Calculated properties

[DFT-PBEsol] Al2Ti in P21/m, lattice parameters set to NiAl2 values: DOS near E_F (about ±0.2 eV) = 0.785 states/eV per atom, direction-averaged Drude plasma frequency = 4.379 eV, mean ρ_0 × λ over crystal directions = 10.10 10⁻¹⁶ Ω m²
[optB88-vdW] Mo3SnS7Te in P3m1 (remark: doubtful: it includes the strain energy of another functional's geometry): ΔE_f = -0.66 eV per atom
[DFT-HSE06] Pt2Si in I4/mmm, uniaxial ε_[001] = +2%, ε_⊥ = 0: DOS near E_F (about ±0.2 eV) = 0.202 states/eV per atom, mean magnitude of the group velocity on the Fermi surface = 12.93 10⁵ m/s, strain energy = 5.154 meV atom⁻¹, tension-positive uniaxial stress = 5.300 GPa
[DFT-HSE06] Cu2RuTi in F-43m: ΔE_f = -0.13 eV per atom
[HSEsol+SOC] AsMo in P-6m2, uniaxial strain ε = -3% along [0001]: calculated electronic band gap = 0.00 eV
[PBEsol+DMFT] L21 AlCo2Ti, +1.2% equibiaxial strain in (001): largest long-lived d-shell local moment in the paramagnetic state = 0.364 Bohr magnetons, largest instantaneous d-shell magnetic moment = 1.582 Bohr magnetons, quasiparticle mass renormalisation = 1.698
[DFT-PBEsol] ordered Zn2AsI0.5Br0.5 in I-4 (remark: without LO-TO splitting): highest optical phonon frequency at Γ = 294 cm^-1
[DFT-r2SCAN] AuInO2 in R-3m: ΔE_f = -1.17 eV per atom
[PET-MAD-S 1.6 (machine-learned potential)] Br3Cl2NbRb2Se in Fmm2: atomic volume = 31.3 Å³/atom
[DFT-PBEsol] Nb3ScZr2 in P-62m, lattice parameters set to ScHf3Zr2 values: lowest zone-center optical phonon frequency (negative if imaginary) = -39.56 cm^-1
[WC] Cu2InTa in Fm-3m: DOS near E_F (about ±0.2 eV) = 0.493 states/eV per atom, mean magnitude of the group velocity on the Fermi surface = 3.575 10⁵ m/s
[DFT-HSE06] YFe2P2 in I4/mmm, on the lattice of YRu2P2: calculated electronic band gap = 0.00 eV
[DFT-r2SCAN] Be2Cd2STe3 in Pmm2: lowest zone-center optical phonon frequency (negative if imaginary) = 28.31 cm^-1, orientation-averaged phonon thermal conductivity at 300 K = 2.765 W m⁻¹ K⁻¹, mean κ_lat of the monoisotopic crystal at T = 300 K = 2.817 W m⁻¹ K⁻¹
[DFT-r2SCAN] AlIrRhZn in F-43m, -1.6% equibiaxial strain in (110) (remark: without LO-TO splitting): highest optical phonon frequency at Γ = 343 cm^-1
[DFT-PBEsol] In5As2Sb3 in R3m, +1.5% biaxial strain in the (11-20) plane: strain energy = 3.647 meV atom⁻¹, average in-plane stress (tensile positive) = 1.237 GPa
[GFN1-xTB (tight binding)] GeSi3Sn2 in I-4m2, +3% (001) biaxial strain, out-of-plane dimension fixed: strain energy = 20.40 meV atom⁻¹, average in-plane stress (tensile positive) = 3.854 GPa
[SevenNet-0 (machine-learned potential)] BaBi2Cu2La in P-3m1: atomic volume = 28.8 Å³/atom
[DFT-r2SCAN] La2O6ScY in R3: ΔE_f = -3.71 eV per atom
[DFT-r2SCAN] Pd3Cu2Ge in Cmmm, -2% uniaxial strain along [010]: calculated electronic band gap = 0.00 eV
[HSEsol] AgCu8 in I4/mmm, +2.4% (001) biaxial strain, out-of-plane dimension fixed (remark: doubtful: the k-mesh, or the interpolation on it, may be too coarse): DOS near E_F (about ±0.2 eV) = 0.236 states/eV per atom
[PET-OMAD-S (machine-learned potential)] TiHf2B6 in P6/mmm: elastic stiffness constant C44 = 226.5 GPa, ν_H = 0.141, polycrystalline P-wave velocity = 7.495 km/s, transverse elastic wave velocity in the polycrystal = 4.845 km/s, Debye temperature Θ_D from the average sound velocity = 751.9 K
[DFT-PBEsol] PtRu3Sc2 in R-3m: bulk modulus K = 207 GPa
[PET-OMAD-S (machine-learned potential)] SbTe5 in P2/m: ΔE_f = -0.04 eV per atom
[DD-r²SCANH] CdZn4O5 in R3m: calculated electronic band gap = 2.22 eV
[r²SCAN+D3(BJ)] Cd3Te2Cl2 in I213: lowest zone-center optical phonon frequency (negative if imaginary) = 19.99 cm^-1, mean electronic dielectric constant ε_∞ = 5.885, long-wavelength index of refraction (isotropic average) = 2.426, n_e − n_o = 0.000
[DFT-PBEsol] B2PbS6Zr in R-3: Debye temperature Θ_D from the average sound velocity = 276.4 K
[DFT-HSE06] As2In7P2Sb3 in R3m, uniaxial strain ε = +1.2% along [0001]: atomic volume = 30.6 Å³/atom
[r²SCAN+rVV10] As3BIn4Sb2 in Cm: ΔE_f = -0.11 eV per atom
[DFT (LDA)] Sr2Sc in R-3m: calculated electronic band gap = 0.00 eV
[PBEsol+D3] AlB2N3 in P3m1: calculated E_g^dir = 4.014 eV
[DFT-PBEsol] Ti4CoSi in I422: bulk resistivity × MFP, basal plane = 28.90 10⁻¹⁶ Ω m², c-axis resistivity–mean free path product = 8.389 10⁻¹⁶ Ω m², ν_H = 0.380, polycrystalline P-wave velocity = 6.213 km/s, transverse elastic wave velocity in the polycrystal = 2.736 km/s, Debye temperature Θ_D from the average sound velocity = 375.5 K
[N12] Cu2In3 in P-3m1: atomic volume = 19.3 Å³/atom